MS-B86bl run on rhombohedral Cd₅Zn₂Se₃Te₄ [R3m, #160], Sb_Se (site 2 of 3), substituted fraction x = 1/9 (remark: doubtful) finished: net spin moment of the cell = 0.171 μB, largest spin moment on one atom = 0.016 μB
PBEsol run on tetragonal lithium calcium nitride (LiCaN) [P4₂/mmc, #131], neutral Hᵢ, calculated in a cell of 24 atoms (remark: doubtful) finished: net spin moment of the cell = 0.183 μB, largest spin moment on one atom = 0.004 μB
TM run on monoclinic NiTeO₄ [P2₁/c, #14], F_O (next to 2 Ni and 1 Te), substituted fraction x = 1/24 finished: net spin moment of the cell = 0.926 μB, largest spin moment on one atom = 1.633 μB
PBEsol run on CdI2-type SiS₂, Ir_Si, substituted fraction x = 1/9 (remark: doubtful) finished: net spin moment of the cell = 0.000 μB, largest spin moment on one atom = 0.000 μB
PBEsol run on tetragonal LiBaBi intermetallic [P4/nmm, #129], neutral Va_Bi, calculated in a cell of 24 atoms (remark: doubtful) finished: net spin moment of the cell = 0.138 μB, largest spin moment on one atom = 0.007 μB
vdW-DF2 run on BeP2 [C2/c], Al substituting for P (site 1 of 5), 1 in 16 finished: net spin moment of the cell = 0.002 μB, largest spin moment on one atom = 0.000 μB
r2SCAN+D3(BJ)-ATM run on monoclinic LuSeO₃F [P2₁/m, #11], Br_O (3-fold site), substituted fraction x = 1/12 finished: net spin moment of the cell = 1 μB
vdW-DF2 run on K2LiGaAs2 [Cmce], Pb substituting for Ga, 1 in 4 (remark: doubtful: the moment doesn't fit the electron count, so bands are partly filled on this k-mesh) finished: net spin moment of the cell = 0.519 μB, largest spin moment on one atom = 0.042 μB
r2SCAN run on Cs2CaMnF6 [Fm-3m], neutral Ca-on-Cs antisite, 30-atom cell finished: net spin moment of the cell = 14 μB, largest spin moment on one atom = 4.450 μB
TASK run on monoclinic SnGe₃O₈ [P2/m, #10], neutral Va_Ge (site 1 of 2), calculated in a cell of 48 atoms finished: net spin moment of the cell = 4 μB, largest spin moment on one atom = 0.539 μB
PBEsol+SOC run on LaLuCu2O2Se2 [P4mm], neutral Cu-on-Lu antisite, 32-atom cell (remark: doubtful: the moment doesn't fit the electron count, so bands are partly filled on this k-mesh) finished: net spin moment of the cell = 0.913 μB, largest spin moment on one atom = 0.502 μB, largest orbital moment on one atom, in size = 0.102 μB
PBEsol+D3(BJ) run on rhombohedral CdHg₃Se₃Te [R3m, #160], As_Te, substituted fraction x = 1/4 (remark: doubtful) finished: net spin moment of the cell = 0.005 μB, largest spin moment on one atom = 0.001 μB
optPBE-vdW run on tetragonal potassium platinum hydride (K₃PtH₅) [P4/mbm, #127], Ag_Pt, substituted fraction x = 1/4 finished: net spin moment of the cell = 1 μB, largest spin moment on one atom = 0.215 μB
PBEsol run on rhombohedral nickel zirconium tin oxide (Ni₂ZrSnO₆) [R3, #146], neutral Va_Sn, calculated in a cell of 40 atoms (remark: not the ground state) finished: net spin moment of the cell = 12 μB, largest spin moment on one atom = 1.477 μB
SCAN run on tetragonal ZrSiO₄ [I4₁/amd, #141], Au_Zr, substituted fraction x = 1/6 (remark: doubtful) finished: net spin moment of the cell = 0.111 μB, largest spin moment on one atom = 0.060 μB
HSE06+D3(BJ) run on tetragonal cadmium zinc iodide (CdZnI₄) [P4̄m2, #115], Cu_Zn, substituted fraction x = 1/4 (remark: doubtful) finished: net spin moment of the cell = 1 μB, largest spin moment on one atom = 0.234 μB
r2SCAN+D4 run on Cd4Se3Te [Amm2], neutral Cd vacancy (next to 4 Se), 32-atom cell (remark: doubtful: the moment doesn't fit the electron count, so bands are partly filled on this k-mesh) finished: net spin moment of the cell = 0.515 μB, largest spin moment on one atom = 0.087 μB
PBEsol run on Cd4Hg2S3Te3 [P1], neutral Te-on-Cd antisite (site 2 of 4), 24-atom cell finished: net spin moment of the cell = 0.001 μB, largest spin moment on one atom = 0.000 μB
r2SCAN run on cubic rubidium lithium lutetium chloride (Rb₂LiLuCl₆) [Fm3̄m, #225], Se_Cl, 8.33% Se doping finished: net spin moment of the cell = 1 μB
PBEsol run on rocksalt MgSe, Cr_Mg, substituted fraction x = 1/16 finished: net spin moment of the cell = 4.002 μB, largest spin moment on one atom = 3.560 μB
r2SCAN run on cubic lithium magnesium silicide (Li₂MgSi) [F4̄3m, #216], neutral Va_Li (next to 4 Li and 4 Mg), calculated in a cell of 64 atoms (remark: doubtful) finished: net spin moment of the cell = 1 μB
r2SCAN+rVV10 run on monoclinic Cd₅S₃Se₂ [Cm, #8], P_S (site 1 of 2), substituted fraction x = 1/9 (remark: doubtful) finished: net spin moment of the cell = 0.447 μB, largest spin moment on one atom = 0.126 μB
PBEsol run on fergusonite GdNbO₄, Re_Nb, 25% Re doping finished: net spin moment of the cell = 30 μB, largest spin moment on one atom = 6.893 μB
HSE06 run on tetragonal tungsten chromium platinum nitride (WCr₂PtN) [P4/mmm, #123], neutral Cᵢ, calculated in a cell of 40 atoms finished: net spin moment of the cell = 0.000 μB, largest spin moment on one atom = 2.348 μB